DFT results

* ordered Ga0.5Al0.5N (space group P3m1, trigonal), +2% biaxial strain in the (0001) plane: PBE total energy per atom referenced to zero strain 11.37 meV/atom, average in-plane normal stress (+ tensile, − compressive) 7.842 GPa